SG4 run on Nb3V4 (R-3m), at the lattice parameters of V4Mo3 finished: mean density of states in a window of roughly ±0.2 eV centred on EF = 1.545 states/eV per atom
LDA run on S5SnTe3V3 (P3m1) (remark: doubtful: it includes the strain energy of another functional's geometry) finished: ΔEf = -0.67 eV atom⁻¹
MACE-MPA-0+D3(BJ) (machine-learned potential) run on Bi4O12Zr3 (I4/mmm) finished: lowest zone-centre optic mode frequency (negative when imaginary) = -198.2 cm-1
PBEsol run on C6CrSi4W (P3m1), +0.8% isotropic strain within the (0001) plane finished: out-of-plane strain normal to (0001) = -0.359 %
MS-PBEl run on Cd2NiO3 (P-3m1), spins parallel finished: computed energy band gap = 0.00 eV
HSE06+D3 run on O6Pt2Sn (C2/m) finished: shortest bond length from O to its first coordination sphere = 2.008 angstrom, distance from oxygen to the furthest atom in its first coordination sphere = 2.098 angstrom
PBEsol+DMFT run on AuIrMnV (Pmmm) finished: maximum long-time d-shell magnetic moment in the paramagnetic phase = 2.593 μB, maximum equal-time d-shell moment = 3.083 μB
OFR2 run on CoIrV2 (R-3m) (remark: not the ground state; doubtful) finished: net magnetization = 0.00 Bohr magnetons per atom
PBEsol run on Ca2O4V (I4/mmm) finished: mean density of states in a window of roughly ±0.2 eV centred on EF = 0.317 states/eV per atom, spin polarisation in the vicinity of the Fermi level = 81.43 %, polycrystalline shear modulus in the Voigt-Reuss-Hill approximation = 86.56 GPa, Young's modulus E in the Hill approximation = 220.4 GPa, single-crystal elastic constant C11 = 305.1 GPa, single-crystal elastic constant C12 = 76.07 GPa
optPBE-vdW run on andalusite (Al2O5Si), under +1.8% shear between [100] and [001] finished: direction-averaged hole mass mh (harmonic mean) = 3.255 m0
LDA (VWN) run on BiIn2Ni3 (P6/mmm), +0.75% isotropic strain within the (0001) plane finished: computed energy band gap = 0.00 eV
PBEsol run on Co4Sc3V (R-3m) finished: net magnetization = 0.26 Bohr magnetons per atom
HSEsol run on Ag2CdGeS3Se (Cm) finished: computed minimum direct band gap = 1.361 eV, direction-averaged hole mass mh (harmonic mean) = 0.389 m0
HSE06+BSE run on CdHfF6 (R-3) finished: binding energy of the first direct exciton = 2.341 eV, EX (lowest bright state) = 6.803 eV, real part of the complex refractive index at 589 nm with excitonic effects = 1.509
rev-vdW-DF2 run on Pb2Se6Te (P-31m) (remark: without LO-TO splitting) finished: top zone-centre optical mode = 150 cm-1
MS-PBEl run on Al4FeSc2Sn2 (I4/mmm) finished: mean density of states in a window of roughly ±0.2 eV centred on EF = 0.327 states/eV per atom
PBEsol run on O4V2Zn (I41/amd), (100) biaxial strain, ε∥ = +3%, ε⊥ = 0 finished: mean NN distance = 1.999 angstrom, shortest bond length from V to its first coordination sphere = 2.019 angstrom, distance from vanadium to the furthest atom in its first coordination sphere = 2.061 angstrom
r2SCAN run on Cd3HgSe8Zn4 (R3m), external pressure of 4.5 GPa finished: effective mass of electrons = 0.10 m0
LDA run on Al5CoNi4 (P3m1), (0001) biaxial strain, ε∥ = -3.6%, ε⊥ = 0 finished: mean density of states in a window of roughly ±0.2 eV centred on EF = 0.690 states/eV per atom, spin polarisation in the vicinity of the Fermi level = -15.60 %, largest on-site spin moment = 0.725 μB, strain-induced change in total energy = 36.88 meV per atom, mean in-plane normal stress in the tension-positive convention = -14.92 GPa
r2SCAN+rVV10+SOC run on Ge2Ir2Mg (Pmmn) finished: ΔEf = -0.33 eV atom⁻¹
SevenNet-l3i5 (machine-learned potential) run on AlMg6Sn (P4/mmm), at the lattice parameters of Mg6GaAl finished: polycrystalline shear modulus in the Voigt-Reuss-Hill approximation = 9.26 GPa, Young's modulus E in the Hill approximation = 26.20 GPa, single-crystal elastic constant C11 = 68.72 GPa, single-crystal elastic constant C12 = 42.88 GPa, single-crystal elastic constant C13 = 43.03 GPa, single-crystal elastic constant C33 = 67.90 GPa
HSE06+D3(BJ) run on C4H5N3O5 (P-1), -3.6% isotropic strain within the (001) plane (remark: doubtful) finished: effective mass of electrons = 4.33 m0
PBEsol run on Cd2Hg3S2Te3 (Imm2), external pressure of 3 GPa finished: mean density of states in a window of roughly ±0.2 eV centred on EF = 0.374 states/eV per atom
PBEsol run on Fr8Te8TiZr (Amm2) finished: V/N = 50.4 Å³ per atom